DFT results

compound	symmetry	system	functional	remark	result
aminated monoclinic HfO2(001), with 3.8 bridging NH2 and 3.8 bridging OH per nm²	-	reaction N-H* + ZnEt2 → N-ZnEt* + C2H6 (first ligand exchange), 1.06 nm² surface cell	rev-vdW-DF2//r2SCAN+rVV10	r2SCAN+rVV10 missed its lab check on barriers	energy barrier relative to the adsorbed reactants 1.40 eV; relative energy of the TS (separated reactants = 0) 0.58 eV; activation barrier for the reverse reaction, starting from the adsorbed products 1.54 eV; maximum rise in energy from any state to a later one on the full reaction and desorption profile 1.40 eV
the reaction Al(C2H5)F* → AlF* + C2H5* on Al-terminated NiAl(100)	-	-	rev-vdW-DF2	this method missed its lab check	barrier height from the adsorbed reactant to the transition state 0.45 eV
vacancy on the Si site near the SiO2-on-4H-SiC(1-100) interface	-	4H-SiC region, 1.9 Å from interface no. 1, 4 C in the site's first coordination shell	HISS	one site in one model; a metastable level in HSE06; the defect moves or rebonds away from this site; a broken-symmetry spin state; the same calculation in HSE06 missed its lab check	ε(0/-1) − E_VBM, 4H-SiC 2.58 eV
indium zinc oxide (amorphous, 1 In per 3 Zn)	-	Zn atom (neighbours O at 1.94, 1.98 and 1.99 Å; H at 1.64 Å; nearest metal Zn at 2.80 Å; 1.64 Å from the defect) at an O vacancy holding one H (charge -1; as H on metal; the missing O was bonded to 1 In and 3 Zn; nearest metals Zn at 1.9 Å, Zn at 2.0 Å, Zn at 2.1 Å, In at 2.2 Å and Zn at 3.1 Å)	r2SCAN ΔSCF	not checked against measurements; a learned potential made the glass; it may ionize in a larger cell; metals trap two of the electrons, and in HSE06 such forms are almost never as stable as charge +1; without the cell's charged background, about 0.2 eV higher per unit of positive charge	core-electron binding energy shift ΔCEBE of Zn 2p from the Zn mean in the defect-free film 0.05 eV
gallium zinc oxide (amorphous, 1 Ga per 1 Zn)	-	Ga atom (neighbours O at 1.81, 1.82 and 1.88 Å; H at 1.60 Å; nearest metal Ga at 3.14 Å; 1.6 Å from the defect) at interstitial H (charge -1; as H on metal; nearest metals Ga at 1.6 Å, Zn at 1.7 Å, Zn at 2.7 Å, Ga at 2.7 Å and Ga at 3.2 Å)	HSE06 on r2SCAN geometries	such values missed their lab check; a learned potential made the glass; usually not the lowest form at this charge; includes a lasting rearrangement of the glass; the sign means little, as η is near 1	⁷¹Ga NMR quadrupolar coupling parameter C_Q 13.6 MHz; quadrupole asymmetry parameter η 0.99
tetragonal PbTiO3	P4mm	K on Ti's site	r2SCAN	-	d_NN(K–O) at q = -1 2.38 Å; distance of the K atom from the lattice site, charge -1 0.33 Å; d_NN(K–O) at q = -3 2.32 Å; distance of the K atom from the lattice site, charge -3 0.27 Å
t-PbTiO3(001) (space group P4mm) between Co-terminated CoAl(001) electrodes in short circuit	-	16 cation planes, TiO2/PbO terminated (bottom/top), CsCl-type CoAl electrodes strained to the film, abrupt monodomain model, P pointing toward the top interface, planes counted from the interface P points away from	r2SCAN+rVV10	not checked against measurements	out-of-plane component of the cation–anion relative polar displacement for cation layer 1 0.27 Å; out-of-plane component of the cation–anion relative polar displacement for cation layer 2 0.32 Å; out-of-plane component of the cation–anion relative polar displacement for cation layer 3 0.27 Å; out-of-plane component of the cation–anion relative polar displacement for cation layer 4 0.34 Å; out-of-plane component of the cation–anion relative polar displacement for cation layer 5 0.27 Å; out-of-plane component of the cation–anion relative polar displacement for cation layer 6 0.34 Å
MoOCl4* → MoOCl3* + Cl* on Mo(321) precovered with 7.2 CH3/nm²	-	1.11 nm² surface supercell	optB88-vdW//rev-vdW-DF2	the same calculation in rev-vdW-DF2 missed its lab check on clean surfaces' barriers; the saddle has no imaginary mode on a rigid slab; the layer rearranges into a higher form than its reference, and a lower one may exist; the search may have missed a lower arrangement of the layer; any barrier to entering the layer is left out	transition-state energy referenced to the vapor-phase reactant -2.76 eV
β-Si3N4(0001) surface terminated with 6.0 NH2 and 6.0 NH per nm²	-	band of the scissor of NH2 bonded to Si (3 modes per cell) at the reacting site before the step N-H* + Si(nPr)(OMe)3 → N-Si(nPr)(OMe)2* + MeOH, 1.5 nm² supercell	PBEsol	not checked against measurements	absolute IR intensity A per cell (E-field perpendicular to the surface) 88 km/mol
amorphous indium gallium zinc oxide with an atomic ratio of In:Ga:Zn = 1:1:4	-	O atom (bonded to 1 In, 1 Ga and 1 Zn; 2.84 Å from the defect) at interstitial H (charge -1; as H on metal; nearest metals Zn at 1.6 Å, Zn at 1.7 Å, Ga at 3.0 Å, Ga at 3.1 Å and Zn at 3.6 Å)	LAK on r2SCAN geometries	such values missed their lab check; a learned potential made the glass; usually not the lowest form at this charge	¹⁷O NMR quadrupolar coupling parameter C_Q 4.02 MHz
post-reaction complex for the gas-phase ligand metathesis TaH2F3 + AlH3 → TaH3F2 + AlH2F	-	singlet spin state	ωB97X-D3(BJ)	-	length of the Ta–F bond that is cleaved in the reaction 3.86 Å; Ta-F MBO (bond broken on reaction) 0.00; length of the Al–H bond that is cleaved in the reaction 2.50 Å; Al-H MBO (bond broken on reaction) 0.04; Ta-H bond distance (bond that forms during the reaction) 1.75 Å; bond order (Mayer) of the Ta–H bond formed on going from reactants to products 0.95
vacancy-compensated Ca-doped Pca2₁ Hf0.5Zr0.5O2, Ca on 6.25% of cation sites and vacancies on 3.12% of O sites	-	ε_xx = ε_yy = +2% referred to the polar phase's (001) plane, this phase's own lowest-energy orientation, one SQS realization, Hf15Zr15Ca2O62	HSE06 on r2SCAN+rVV10 geometries	not checked against measurements	E_HOMO − E_HOMO(polar Pca2_1 film), anion-aligned -0.02 eV; conduction band minimum relative to that of the polar Pca21 film (aligned at the anions) 0.05 eV
ScF3(100) at its fivefold site	-	ligand transfer F* + HI → I* + HF, which hands I to a top Sc atom (originally bonded to 5 F), 1.62 nm² cell	r2SCAN+rVV10	this method missed its lab check on barriers; a barrierless path may exist; a higher saddle may lie on the way; a more strongly bound state lies off this path; the saddle covers only a later part of the step; the saddle may be that of another motion	effective activation energy E_a,eff (largest uphill climb from any state to a later one, desorption included) 0.89 eV
chd adsorbed on Rh(111) precovered with 1.9 (MeCp) per nm²	-	1.57 nm² cell, chd: 1,3-cyclohexadiene	rev-vdW-DF2	-	shortest adsorbate-to-substrate C–Rh bond distance 2.12 Å; longest C-C bond length in the adsorbate 1.53 Å
hydroxylated α-Al2O3(1-102), with 4.1 terminal OH and 4.1 bridging OH per nm²	-	band of the Al-O stretch of OH bonded to Al (5 modes per cell), 1.2 nm² cell	PBEsol	such values missed their lab check in r2SCAN+rVV10	intensity-weighted average harmonic wavenumber 646 cm⁻¹
one Cd atom on free-standing monolayer 1T-HfSe2 with two Se vacancies, one in each face and as close as they can be	-	at its deepest site	r2SCAN+rVV10	-	absolute out-of-plane displacement from the sheet mid-plane 1.87 Å; electrons lost by Cd according to Bader charge analysis -0.01 e; nearest-neighbour Cd–Hf distance 3.09 Å
aqueous-phase rupture of the Si–O linkage by H2O, facilitated by H3PO4, in tin silicate modeled as the cluster Si(OH)3-OSn(OH)3	-	plus 3 explicit H2O, etchant conc. 1 M, proceeding associatively on a path other than the lowest found	ωB97M-V/SMD//B3LYP-D4	this method missed its lab check; the metal has fewer neighbors than in many solids, so may react far more easily than its film; the metal may hold too few waters; forms with a further bridge, which can be much lower, were left out	ΔG‡ at 25 °C (maximum rise in G from the reactants or any prior minimum) 69.1 kJ mol⁻¹
cubic gallium(III) phosphide	-	complex formed by a N-on-P substitution and a Si-on-Ga substitution (NP–SiGa), charge -1, Cs symmetry, local vibrational mode: the 2nd highest of 8	r2SCAN	-	harmonic wavenumber ν̃ 580 cm⁻¹; harmonic vibrational frequency (64-site supercell, single k-point) 580 cm⁻¹; ν̃_harm (¹⁴N → ¹⁵N at the defect's N) 563 cm⁻¹
low quartz (silicon dioxide)	-	complex formed by an As-on-Si substitution and a C-on-O substitution (AsSi–CO), total magnetic moment 2 μB for q = +3 and 1 μB for q = +2, metastable configuration at q = +2	DD-r2SCAN	it has rearranged away from the named sites; one charge is never the lowest (negative U); the same atoms are lower as another defect; the spin is unsure; the pair isn't bound at some charges; an unsure charge correction; such barriers missed their lab check, and real ones can be far lower	classical barrier to hole trapping by the defect in charge state +2, from configuration-coordinate curves 0.28 eV; Marcus activation energy for hole capture by the defect in charge state +2 0.12 eV
Sb monomer on bare TaC(100)	-	-	transition-state theory on RPBE with r2SCAN+rVV10's prefactor	the same calculation in r2SCAN+rVV10 missed its lab check on barriers	jump rate per path along the easiest diffusion direction at 25 °C 0.0083 s⁻¹; jump rate per path along the easiest diffusion direction at 100 °C 5.7 s⁻¹; jump rate per path along the easiest diffusion direction at 250 °C 9600 s⁻¹; jump rate per path along the easiest diffusion direction at 400 °C 590000 s⁻¹
TaCl5 adsorbate on a clean GaN(10-10) substrate	-	molecular adsorption, coverage 1.01 nm⁻²	RPBE-D3//r2SCAN+rVV10	not checked against measurements; partly dissociated, with a bond stretched by over 18%	ΔE_ads (negative means binding) -3.73 eV
CH2CCH2 adsorbed on Ir(111) with a precoverage of 6.2 CH3C nm⁻²	-	1.61 nm² surface supercell	r2SCAN+rVV10//rev-vdW-DF2	the same calculation in rev-vdW-DF2 missed its lab check on clean surfaces	binding energy to the surface (negative if bound) -2.13 eV
rutile SnO2(110) hydroxylated to 4.7 terminal OH and 4.7 bridging OH per nm²	-	C atom (in CH4InO; bonded to 3 H and In) of the adsorbed product of the step O-InMe2* + H2O → O-InMe(OH)* + CH4 (earlier: InMe3 binds at O-H and loses Me as CH4), areal coverage of 0.78 per square nanometer	r2SCAN ΔSCF on r2SCAN+rVV10 geometries	not checked against measurements; the product may have lower forms	chemical shift ΔE_b of the C 1s core level relative to C with 3 H and one In as bonded neighbours in an isolated In(CH3)3 molecule 0.47 eV; initial-state C 1s chemical shift relative to C bonded to 3 H and In in gaseous trimethylindium (InMe3) 1.41 eV; core-hole screening contribution to the carbon 1s shift relative to C bonded to 3 H and In in gaseous InMe3 -0.94 eV
reaction of adsorbed H2 with adsorbed F to give adsorbed HF and adsorbed H on the (100) surface of HfN terminated by both Hf and N	-	-	rev-vdW-DF2	this method missed its lab check; freeing the products takes more than this barrier; only an estimate, as no saddle converged; a reactant or product has no intact minimum	E_a relative to separately adsorbed reactants 1.55 eV